Simulation summary

## Al2NP (space group P3m1, #156), +2.4% uniaxial strain along [1-100], other dimensions held
DFT (PBE) results
average nearest-neighbor distance ⟨d_NN⟩: 2.044 angstrom
d_min(P–first shell): 2.273 angstrom
distance from phosphorus to the furthest atom in its first coordination sphere: 2.384 angstrom

## AgAl7 (space group R-3m), on the lattice of CuAl7
DFT (PBE) results
average nearest-neighbor distance ⟨d_NN⟩: 2.780 angstrom
⟨d⟩ from the Ag site to its 12 NNs: 2.821 angstrom

## intermetallic Cr3MnGaSn (space group P4mm, #99), on the lattice of Cr3MnGaAl
DFT (PBEsol) results
average nearest-neighbor distance ⟨d_NN⟩: 2.423 angstrom
⟨d⟩ from the Sn site to its 14 NNs: 2.749 angstrom

## HgTe (mercury telluride) (space group F-43m, #216), +1.6% uniaxial strain along [110], other dimensions held
DFT (PBE) results
average nearest-neighbor distance ⟨d_NN⟩: 2.893 angstrom
d_min(Te–first shell): 2.893 angstrom
distance from tellurium to the furthest atom in its first coordination sphere: 2.902 angstrom